HSE06 on r²SCAN geometries gives substitutional C on the Si site at the (4,2) single Shockley stacking fault on the (0001) plane in hexagonal SiC (carborundum) (P6₃mc) (6H stacking, Zhdanov indices ordered towards the Si face, total charge 0 e) (remark: not checked against measurements) an E_seg at the site nearest the fault plane, negative for binding of 0.030 eV and a segregation energy at the lowest-energy site near the fault (negative = bound) of 0.009 eV.
r²SCAN-D4/SMD//B3LYP-D4 predicts that H₃O⁺-assisted cleavage of the Si–O bond by HF in water for the Si(OSiH₃)₂(OH)-OSiH₃ cluster model of SiO₂ (extra explicit H2O: 3, etchant: 1 mol/L, preassociated, mechanism: associative) (remark: this method missed its lab check; in ωB97M-V/SMD it lies below a neighboring minimum, so is no barrier from that side) has a TS3 free energy vs. free reactants (Si-O bond rupture, 25 °C) of 43.3 kJ mol⁻¹.
rev-vdW-DF2//r²SCAN+rVV10 gives the etch step *OH + *OH → *O + H2O(g) (H2O forming from OH and a neighbouring OH; once the site has reacted with 2 HBr) on clean m-ZrO₂(-111) (1.33 nm² surface cell) (remark: not checked against measurements; a higher saddle may lie on the way; the initial surface may have a lower form; the saddle covers only a later part of the step; the saddle covers only part of the step) a reverse barrier height referenced to the adsorbed products of 0.45 eV.
r²SCAN-D4//ωB97X-D3(BJ) predicts that the gas-phase ion-pair formation e⁻ + Zr(OMe)4(NH3) → Zr(OMe)3(NH3)⁺ + OCH3⁻ + e⁻ (remark: not checked against measurements) has a minimum energy thermochemically required for the reaction at 0 K of 7.54 eV.
HSE06 on r²SCAN geometries gives an O atom (bonded to 1 In and 2 Ga; 2.76 Å from the defect) at an O vacancy holding one H (charge -1; as H on metal; the missing O was bonded to 1 In, 1 Ga and 1 Zn; nearest metals Ga at 1.7 Å, Zn at 1.9 Å, Zn at 2.9 Å, In at 3.2 Å and In at 3.6 Å) in amorphous InGaZnO4 of low density (5.24 g/cm³) (remark: such values missed their lab check; a learned potential made the glass; it may ionize in a larger cell; metals trap two of the electrons, and in HSE06 such forms are almost never as stable as charge +1) a nuclear quadrupole coupling constant C_Q of ¹⁷O of 5.50 MHz.
PBE0-D3(BJ) gives the gas-phase reaction Ir(EtCp)(CO)2 + H2 → IrH(CO)2 + EtCpH (remark: not checked against measurements; the saddle lies below the separated products; oxidative addition wasn't searched) a single-step enthalpy barrier at 298 K from separated reactants of 143.3 kJ mol⁻¹ and an entropy of activation at 298 K and 1 bar (elementary step, from separated reactants) of -120 J/(mol K).
r²SCAN ΔSCF on HSE06 geometries gives an N atom (bonded to 3 Si at 1.70 to 1.75 Å; 6.5 Å into the amorphous Si3N4 from the interface) in a stack of model 2 of the SiO₂/Si₃N₄ interface (remark: atoms' shifts narrowly missed their lab check; one small model of the interface) a nitrogen 1s binding energy minus its average over the interior of the amorphous Si₃N₄ layer of 0.30 eV.
ωB97M-V/SMD//B3LYP-D4 predicts that the cleavage of the Ge–O bond by H₃PO₄ in water for the Ge(OH)F₂-OGe(OH)₃ cluster model of GeO₂ (with 3 extra explicit water molecules and 1 M etchant, via an associative route) (remark: this method missed its lab check) has a gas-phase electronic energy component of the Gibbs free energy of activation at 25 °C of -30.8 kJ mol⁻¹, a continuum solvation contribution to the Gibbs energy of activation at 25 °C of 70.1 kJ mol⁻¹, a ΔZPVE term in ΔG‡ (25 °C) of -3.1 kJ mol⁻¹, a thermal enthalpy term in the activation free energy at 25 °C of -2.4 kJ mol⁻¹ and an entropic barrier −TΔS‡ at 25 °C of 3.6 kJ mol⁻¹.
r²SCAN ΔSCF gives an O atom (neighbours Ga at 1.78 Å (which has 4 O), Ga at 1.79 Å (4 O); 2.95 Å from the defect) at an O vacancy holding one H (charge -1; as H on metal; the missing O was bonded to 3 Ga; nearest metals Ga at 1.5 Å, Ga at 1.6 Å, Ga at 2.1 Å, Ga at 2.7 Å and Ga at 3.4 Å) in amorphous In-Ga-Zn oxide (In:Ga:Zn = 1:4:1) (remark: not checked against measurements; a learned potential made the glass; metals trap two of the electrons, and in HSE06 such forms are almost never as stable as charge +1; without the cell's charged background, about 0.2 eV higher per unit of positive charge) an O 1s XPS binding energy shift vs. the mean over O atoms in the defect-free film of -0.71 eV.
transition-state theory on HSE06-D3(BJ)//r²SCAN+rVV10 gives (ethylcyclopentadienyl)(pyrrolyl)ruthenium adsorbed on amorphous Al₂O₃ surface with an OH density of 7.2 nm⁻² (1.11 nm² supercell) (remark: not checked against measurements; one patch of a glass that a learned potential made; the slab has a lower form) an Arrhenius activation energy of molecular desorption at 250 °C of 1.94 eV, a log10[k_des,mol (s⁻¹)] at 150 °C of -4.1, a log10[k_des,mol (s⁻¹)] at 250 °C of 0.3, a log10[k_des,mol (s⁻¹)] at 350 °C of 3.3 and a log10[k_des,mol (s⁻¹)] at 450 °C of 5.4.
PBE0-D3(BJ)//ωB97X-D3(BJ) gives the gas-phase ion-pair formation e⁻ + NiCl2(SMe2) → NiCl(SMe2)⁺ + Cl⁻ + e⁻ (remark: not checked against measurements) a minimum energy thermochemically required for the reaction at 0 K of 7.39 eV.
RPBE predicts that Al_Pt-V_Pt pair in trigonal Pt₂Al₃ (P-3m1) (remark: the same calculation in r2SCAN missed its lab check on diffusion in compounds; a lower path may exist) has an in-plane migration energy Em (⊥ c) of 2.03 eV, an activation enthalpy of diffusion perpendicular to c, ΔHf + ΔHm, at stoichiometry and 300 °C of 4.87 eV, a diffusion barrier within the basal plane with the lowest metastable state along the pathway as the energy zero of 1.96 eV, a migration energy Em (∥ c) of 2.98 eV, a defect formation energy plus migration barrier along the c axis, stoichiometric crystal at 300 °C of 5.83 eV and an activation energy for c-axis migration, measured from the lowest-lying metastable configuration on the path of 2.92 eV.